{"compound": "stannite copper zinc silicon sulfide", "method": "GW (G0W0 from HSE06)", "calculated electronic band gap [eV]": 2.52, "measured": "Cu2ZnSiS4 (wurtz-stannite, Pmn21): band gap = 2.97 eV (300 K, indirect)"}
{"compound": "φ-AgIn2", "system": "+1.5% strain along [110], no Poisson relaxation", "method": "r2SCAN", "calculated electronic band gap [eV]": 0.00, "measured": "unstrained AgIn2 (C16, I4/mcm): band gap = 0 eV (a metal, no gap)"}
{"compound": "Mo8Ni", "space_group": "I4/mmm", "method": "r2SCAN", "calculated electronic band gap [eV]": 0.00}
{"compound": "Cu2PbAs2", "space_group": "I-42d, No. 122", "method": "HSE06", "calculated electronic band gap [eV]": 0.00}